First-principles data

formula; symmetry; system; functional; remark; surface energy [J/m2]
Ti₆GaAl₅; #12; (001) surface plane, 11.8 Å thin film; r2SCAN+SOC; doubtful: it includes the strain energy of another functional's geometry; 1.80
C40 tantalum disilicide; -; (0001) surface plane, 10.9 Å thin film; LDA; doubtful: it includes the strain energy of another functional's geometry; 2.72
HfZrN; #31; (100) surface plane, 6.6 Å thin film; PET-OMat-S (machine-learned potential); -; 2.09
ScAlO₃ (scandium orthoaluminate); #12; (100) surface plane, 10.6 Å thin film; SevenNet-l3i5 (machine-learned potential); -; 1.50